PBEsol on HSE06 geometries predicts that a defect pair of interstitial oxygen and silicon-site germanium in quartz (O2Si) [P3221, trigonal] (charge +2, spin 1, about C1 symmetry, nucleus: O with 1 Si at 1.64 Å and 1 Ge at 1.72 Å, 2.61 Å from the atom with the most spin) has a ¹⁷O hyperfine coupling (A_xx + A_yy + A_zz)/3 of -3.51 MHz, a ¹⁷O anisotropic hfi parameter (A∥ − a)/2 of -2.75 MHz, a ¹⁷O quadrupole coupling constant of -6.18 MHz and a N↑ − N↓ in the atom's Voronoi cell of 0.031 electrons.

transition-state theory on rev-vdW-DF2//r²SCAN+rVV10 predicts that HfCl4 adsorbed on a full inhibitor layer of hexanethiol (bound by HexSH → C6H13S* + ½ H2; 5.7 per nm²) on clean (0001) facet of Ru (10 Pa gas pressure, 1.57 nm² cell) (remark: not checked against measurements; with estimated vibrations) has a log10 of the equilibrium fractional coverage of the molecular (non-dissociated) precursor state at 250 °C, ignoring its reactions of -11.0.

HISS predicts that a lanthanum vacancy in A-La2O3 (net spin moment: 1 μB for charge -2, 0 μB for charge -3) (remark: one charge is never the lowest (negative U); such values missed their lab check) has an effective phonon energy at charge -2, -2/-3 configuration coordinate of 22 meV, an energy released on relaxing charge state -3 from the equilibrium geometry of charge state -2 to its own of 1.39 eV, a Huang–Rhys factor on the q = -3 potential energy surface, starting from the q = -2 structure of 49, an effective phonon energy at charge -3, -2/-3 configuration coordinate of 24 meV and an emission bandwidth at 0 K for electron capture by a center of charge -2 of 0.52 eV.

LC-ωPBE-D3(BJ)/SMD//B3LYP-D4 gives the formation of GeH(OH)3 and SiH4 from H2O and GeH(OH)2(SiH3) in aqueous solution (un-ionized molecules at 1 M in pure water, without explicit solvation) (remark: checked against only a few measurements) a reaction free energy at 25 °C of -33.9 kJ mol⁻¹.

RPBE//rev-vdW-DF2 predicts that Al(CH3CH(CH3)O)Cl2(ad) → Al(CH3CH(CH3)O)Cl(ad) + Cl(ad) (γ-TiAl(110) slab, Al termination) (remark: this method puts whole depositions too far uphill) has a ΔE of reaction with adsorbates at infinite separation of 0.22 eV.

r²SCAN gives a defect pair of carbon-site oxygen and carbon-site boron in 4H-CSi (4H, q = +1, sites: C (4 Si at 1.89 Å) and C (4 Si at 1.88–1.90 Å)) a net Bader charge of one carbon atom located 3.8 Å from the centre of the defect of -2.73 e, an average net Bader charge of 2 carbon atoms at a distance of 4.0 Å from the defect centre of -2.73 e and an average net Bader charge of 2 carbon atoms at a distance of 4.4 Å from the defect centre of -2.73 e.

rev-vdW-DF2 gives COOH(a) → CO2(a) + H(a) on the Ir(111) facet (remark: this method missed its lab check) an energy barrier for the surface reaction from the adsorbed initial state of 1.01 eV.

r²SCAN + Landauer transport predicts that the Rh(111)/Ir(111) interface between fcc Rh and fcc Ir (bottom-to-top order, ≤0.6% strain, close-packed directions aligned) (remark: this method missed its lab check; an idealized interface; it has moments that may be an artifact) has an ASR (area-specific resistance) of 0.0653 fΩ m², a mean electron reflectivity seen from the lower Rh of 17.8 %, a ⟨R⟩ for electrons impinging from the top Ir lead of 5.79 % and an area-normalised Landauer conductance, G/A of 1.803 ×10¹⁵ S/m².

r²SCAN+rVV10 gives a free-standing (-101) slab of monoclinic (P21/c) HfO2 with 16 cation layers (adsorbate-free) (remark: not checked against measurements; the k-mesh can miss a band edge) an E_ea relative to the bulk conduction-band edge (mean of both sides) of 2.43 eV.

HSE06 on r²SCAN geometries predicts that an O atom (bonded to 1 In, 2 Ga and 1 Zn; 3.93 Å from the defect) at interstitial H (charge +1; as a hydroxyl; nearest metals Ga at 2.3 Å, In at 2.5 Å, In at 2.8 Å, In at 3.1 Å and Zn at 3.2 Å) in amorphous InGaZnO4 (cooled at 3 K/ps) (remark: such values missed their lab check; a learned potential made the glass) has a ¹⁷O quadrupolar coupling constant C_Q of 5.01 MHz.

r²SCAN+rVV10 predicts that (cyclopentadienyl)tris(dimethylamido)hafnium adsorbed on a full inhibitor layer of bis(dimethylamino)dimethylsilane (bound by SiMe2(NMe2)2 → SiC4H12N* + C2H6N*; 1.3 per nm²) on clean (110) facet of W (supercell area of 1.48 nm²) (remark: not checked against measurements) has an adsorption energy of the intact molecule, negative when bound of -0.76 eV.

PBE0-D3(BJ) predicts that the gas-phase reaction NbMe5 → NbMe4 + Me (remark: not checked against measurements) has a ΔH_diss(298 K) of the bond of 186.3 kJ mol⁻¹ and a ΔrS(298 K, 1 bar) of 170 J/(mol K).

r²SCAN+rVV10 gives the reaction Cd* + 2 F* + Al(CH3)3(g) → Cd vacancy + CdF(CH3)(g) + AlF(CH3)2(g) at a top Cd atom (originally bonded to 7 F) on CdF2(111) (1.50 nm² cell) (remark: this method missed its lab check on which materials etch) a total reaction energy per atom removed of 3.08 eV.

rev-vdW-DF2 predicts that breakup of surface-bound P2 into 2 adsorbed P on NbSi2(10-12) terminated by Si (remark: this method missed its lab check; the surface itself rearranges) has an energy barrier for the surface reaction from the adsorbed initial state of 0.75 eV.

ωB97M-V//ωB97X-D3(BJ) predicts that the gas-phase dissociation CuCp(NMe3)⁻ (in loosely held pieces) → CuCp⁻ + NMe3 (remark: not checked against measurements; a structure keeps a stray imaginary mode; the ion is at best metastable; a dipole-bound anion wouldn't show in this basis) has a reaction energy for dissociation at 0 K of 0.20 eV.

B3LYP-D4/C-PCM gives the transition state in the aqueous cleavage of the Ge-Si bond of GeH3-SiH3 (a cluster model of SiGe) by HF (3 further explicit waters, etchant at 1 mol/L, direct path with no adduct; at this point: Ge-F forms, Ge-Si breaks and H transfer) a Ge–Si_LG distance (LG: leaving group) of 3.292 angstrom, a magnitude of the imaginary vibrational frequency of 180 1/cm, an internuclear distance of the nascent Ge–F bond of 1.841 angstrom and an entering group–reaction centre–leaving group angle of 166 degrees.

HSE06 ΔSCF on r²SCAN+rVV10 geometries gives a Cl atom (bonded to Al; one of 2 alike) of gaseous dichloro(methyl)aluminium (AlMeCl2) (isolated molecule) (remark: its lab check passed, but lacked some of these elements) a Cl 2p3/2 core ionization energy (vacuum-level reference, calibrated using one measured peak) of 205.88 eV and a chemical shift ΔE_b of the chlorine 2p3/2 binding energy relative to chlorine bonded to hydrogen in HCl vapour of -1.51 eV.

TASK on r²SCAN+rVV10 geometries predicts that (0001)-oriented wurtzite Al0.67Sc0.33N between shorted (111)-oriented platinum electrodes (8 cation planes thick, ordered alloy with zigzag chains of the rarer cation, fcc Pt strained to fit the film, abrupt single-domain model, with 1/3 N removed and 1/3 O added for each outermost cation at its top interface, at the top electrode) (remark: the same calculation in r2SCAN+rVV10 missed its lab check; includes any change in the interface's bonding) has a change in electron barrier height on polarisation reversal (pointing away from the electrode minus towards it) of 0.61 eV.

transition-state theory on r²SCAN+rVV10 gives the etch step (*Si)SiHCl2 + HF(g) + H2O(g) → *SiH + H2O(g) + SiHCl2F(g) (HF breaking the last Si-Si back bond, with H2O as the proton's relay) on Si(111), with one H on each top Si atom (1.15 nm² cell) (remark: this method missed its lab check on barriers; a lower path may exist) a base-10 logarithm of the first-order rate constant in s⁻¹ for reaction of the adsorbed reactant at 25 °C of -20.2, a base-10 logarithm of the first-order rate constant in s⁻¹ for reaction of the adsorbed reactant at 250 °C of -7.0 and a base-10 logarithm of the first-order rate constant in s⁻¹ for reaction of the adsorbed reactant at 600 °C of -0.1.

TASK predicts that a dangling bond on a Ge atom bound to three Si atoms in the vicinity of the unstrained Si0.75Ge0.25(001)–SiO2 interface (0.6 Å deep in Si0.75Ge0.25, measured from interface 2) (remark: one site in one model; one charge is only metastable; the same calculation in HSE06 failed its lab check on Si and SiC) has an E_t − E_v (+1/0), Si0.75Ge0.25 of -0.56 eV.

r²SCAN gives an additional lithium atom in the amorphous GeO2 matrix (E_F at midgap) (remark: not checked against measurements; a learned potential made the glass) an energetically favored charge state of 1 e.

PBE0-D3(BJ)//ωB97X-D3(BJ) gives the vapor-phase ligand metathesis of BBr3 with Al(CH3)3 giving BBr2CH3 and Al(CH3)2Br (remark: not checked against measurements) a ΔH of reaction at 298 K of -124.2 kJ mol⁻¹.

DD-PBE0 predicts that a single water molecule incorporated molecularly or as two hydroxyl groups in amorphous indium gallium zinc oxide (In:Ga:Zn = 5:1:3) (at a site beside a void where it rests at charge 0 as two hydroxyls, with O bonded to Zn at 1.93 Å, In at 2.14 Å, and O bonded to In at 2.18 Å, Zn at 2.22 Å, In at 2.25 Å, Fermi level at the conduction band minimum, against water vapour) (remark: a learned potential made the glass; not checked against measurements, and a related check on crystals missed; without dispersion; one site in one model) has a defect formation energy, q = 0 of -0.54 eV.

dielectric-dependent range-separated hybrid r²SCAN predicts that Cr on Mo's site in free-standing monolayer 2H-MoS2 has a charge state with the lowest formation energy at midgap E_F of 0.00 e, a most positive thermodynamically stable charge of 1 e and a lowest stable charge state of -1 e.

RPBE-D3//r²SCAN+rVV10 gives SiMe3F adsorbed on hydroxylated monoclinic ZrO2(-111), with 4.5 bridging OH per nm² (molecular adsorption, coverage 0.75 nm⁻²) (remark: not checked against measurements; at best metastable, as a reacted form is lower in r2SCAN+rVV10) an E_ads (negative for stable adsorption) of -0.68 eV.

r²SCAN+rVV10 gives P on B's site in free-standing monolayer h-BN (remark: such values missed their lab check) a (+1/0) defect level above the top of the valence band of 0.09 eV and a vacuum-aligned ε(+1/0) of -5.95 eV.

transition-state theory on rev-vdW-DF2//r²SCAN+rVV10 predicts that the reaction Si2H6(g) → SiH3* + SiH3* (dissociative adsorption) at two neighbouring rebonded atoms at a step's foot (bare Ge and bare Ge) on stepped Si(001)-(2×1) with rebonded SB steps, H-terminated except at the reaction site (surface supercell of 4.73 nm²) (remark: r2SCAN+rVV10 missed its lab check on barriers) has a log₁₀ of the rate of crossing the barrier from the gas, per free site, in s⁻¹, at p = 1 Torr and T = 400 °C of 3.3, a log₁₀ of the rate of crossing the barrier from the gas, per free site, in s⁻¹, at p = 1 Torr and T = 600 °C of 3.0, a log₁₀ of the rate of crossing the barrier from the gas, per free site, in s⁻¹, at p = 1 Torr and T = 800 °C of 2.9, a log₁₀ of the rate of crossing the barrier from the gas, per free site, in s⁻¹, at p = 1 Torr and T = 1000 °C of 2.8, a log₁₀ of the first-order rate constant for reaction from the adsorbed state, in s⁻¹, at 400 °C of 9.4 and a log₁₀ of the first-order rate constant for reaction from the adsorbed state, in s⁻¹, at 600 °C of 10.0.

LAK on r²SCAN geometries predicts that an O atom (bonded to 2 In and 2 Zn at 2.00 to 2.21 Å) in a-InGaZnO (In:Ga:Zn = 5:1:6) (no defects, quench #4) (remark: such values missed their lab check; a learned potential made the glass; the sign means little, as η is near 1) has a ¹⁷O quadrupolar coupling constant C_Q of -2.15 MHz.

RPBE gives dangling bond on a silicon atom with two Si and one O nearest neighbors, in the vicinity of the SiO2/Si(001) interface (1.2 Å into the Si from interface 1, total charge 0, reaction: Si-H + H2O → Si-OH + H2) (remark: one path at one site in one model; not checked against measurements) an initial state (IS) energy with the noninteracting neutral passivated defect and H2O gas molecule as the reference of -0.12 eV and a transition state (TS) energy with the non-interacting neutral passivated defect and H2O gas molecule as the reference of 1.38 eV.

LAK + defect scattering theory predicts that Ge on W's site in WSi2 [I4/mmm] (remark: not checked against measurements; only the initial slope, as a whole at.% may add far less; may not be converged with the cell's size) has a Tr(Δρ_0)/(3c) (c → 0) of 266 μΩ cm per at.%.

r²SCAN+rVV10 gives ilmenite-structured YScO3 (R-3, stress-free) (remark: not checked against measurements; the ilmenite-type cell's phonons weren't tested) an average bond length d_av of Y of 2.267 angstrom, an effective coordination number of Y of 5.8, an average bond length d_av of Sc of 2.126 angstrom and an effective coordination number of Sc of 5.9.

r²SCAN + Boltzmann transport with a constant mean free path predicts that IrLa4Mg [F-43m, cubic] (r2SCAN-optimized geometry) (remark: this method missed its lab check; the bands' parts of the mean Hall coefficient nearly cancel, so unequal scattering could change even its sign) has a normal Hall coefficient at 295 K (low field, negative for n-type conduction) of -5.68 ×10⁻¹⁰ m³/C.